formula  space group  theory  reflectance (450 nm) [%]  reflectance (550 nm) [%]  reflectance (633 nm) [%]  reflectance (650 nm) [%]
CaY2Zn4Si4  Immm  r2SCAN meta-GGA  47  49  49  49
ZnRh9Nb2  P4/mmm  r2SCAN meta-GGA  67  64  65  65
Sn6Cu6Ca  Immm  r2SCAN meta-GGA  68  70  71  71
AgPoBr4  Cccm  r²SCAN+rVV10  22  38  53  55
ThB2C  R-3m  r2SCAN meta-GGA  45  48  48  47
V4AlSnC2  P-6m2  r2SCAN meta-GGA  47  51  53  53
Ga12CuY3  P4/mmm  r2SCAN meta-GGA  71  72  72  72
AlFe2Si  Fm-3m  r2SCAN meta-GGA  43  49  46  45
Sn2InAg  R3m  r2SCAN meta-GGA  71  71  74  75
Ag5Pd5Sr2  Pmmm  r2SCAN meta-GGA  55  56  57  58
Pd5Ca2P2  P4/mmm  r2SCAN meta-GGA  57  59  63  63
CrRh2Zn  Fm-3m  r2SCAN meta-GGA  58  64  63  63
SnPdMgSc  F-43m  r2SCAN meta-GGA  42  34  48  51
AgCu2  I4/mmm  r2SCAN meta-GGA  64  73  81  83
Au2TbSi2  I4/mmm  r2SCAN meta-GGA  50  49  47  48
ScPd4Ag  C2/m  r2SCAN meta-GGA  56  57  55  55
Ga3Cu2Ba  P6/mmm  r2SCAN meta-GGA  52  65  69  70
Bi2PtPd8  Immm  r2SCAN meta-GGA  61  63  66  67
Al2ZnLa3  P4/mmm  r2SCAN meta-GGA  67  61  57  58
Nb8Pt  I4/mmm  r2SCAN meta-GGA  57  63  67  67
Al5Pd3Sr2  Ibam  r2SCAN meta-GGA  45  62  70  71
AuRu2Hf3  P4/mmm  r2SCAN meta-GGA  41  48  52  54
Al2In3Sr3  C2/m  r2SCAN meta-GGA  54  57  56  56
Rh4AuAl5  P4/mmm  r2SCAN meta-GGA  43  50  59  59